Computed values

* Cd₄Hg₃Se₃Te₄ in No. 8: sX-LDA calculated gap between filled and empty levels 0.159 eV
* Co2Ni2GeSi3 in Fmm2, (110) surface, 11.0 Å film: HSE (remark: doubtful: it includes the strain energy of another functional's geometry) surface energy 1.07 J/m²
* Tl6SBr4 in P4/mnc, neutral S vacancy, 44-atom cell: LDA calculated widest gap near the Fermi level 0.819 eV, calculated gap between filled and empty levels 0.615 eV
* ordered GaTe₀.₅S₀.₅, two-dimensional (2D) nanosheet: SOGGA ionization potential 5.45 eV
* TaNb₂MoC₂ in No. 156, Sn at the Ta position, 1 in 4: TM density of states within about 0.4 eV of the Fermi level 0.374 states/eV per atom
* HfSHBr, Ta substituting for Hf in a sheet, 1 in 9: HSE calculated widest gap near the Fermi level 1.743 eV, calculated gap between filled and empty levels 0.994 eV, net spin moment of the cell 1 μB, largest spin moment on one atom 0.634 μB
* AsSeCl, neutral As-on-Se antisite in a sheet, 36-atom cell: HSE (remark: doubtful) net spin moment of the cell 1 μB
* TiRuSi (010) in No. 62, 5.9 Å film: r2SCAN+D3(BJ)+SOC density of states within about 0.2 eV of the Fermi level 0.681 states/eV per atom
* Mo₃P in No. 5, As at the P position, 1 in 8: BEEF-vdW density of states within about 0.4 eV of the Fermi level 0.724 states/eV per atom
* VIrRhCo in P2/m: BEEF-vdW volume 13.1 Å³ per atom
* Pd₂₀Te₇ in No. 148, N at the Te position (12-fold site), 1 in 7: mBEEF (remark: doubtful: it includes the strain energy of another functional's geometry) substitution energy 4.71 eV
* La₃CrAlS₇ in No. 173, neutral S vacancy (site 2 of 3), 24-atom cell: HSE calculated gap between filled and empty levels 0.759 eV, net spin moment of the cell 8 μB, largest spin moment on one atom 3.930 μB
* TiWRu₆Al₄ in No. 47: r²SCAN volume 13.8 Å³ per atom
* Pb₆SSeTe₄ in No. 1, neutral Te vacancy (site 3 of 4), 36-atom cell, from the pure elements: GGA-PBEsol formation energy 1.96 eV
* ScPd₇P₂ in No. 139, Pt at the Pd position (10-fold site), 1 in 35: r²SCAN density of states within about 0.4 eV of the Fermi level 0.355 states/eV per atom
* TaRu₆Al₅ in No. 65, neutral Ru vacancy (next to 7 Al, 6 Ru and 1 Ta), 36-atom cell: HSE density of states within about 0.4 eV of the Fermi level 0.439 states/eV per atom